Calculations on ordered Cu5Al0.5In0.5 (P-62m) (-1% biaxial strain in the (0001) plane) with PET-OMat-S (machine-learned potential) yield an elastic strain energy of 1.904 meV/atom and a mean in-plane stress σ_∥ (positive = tensile) of -2.447 GPa.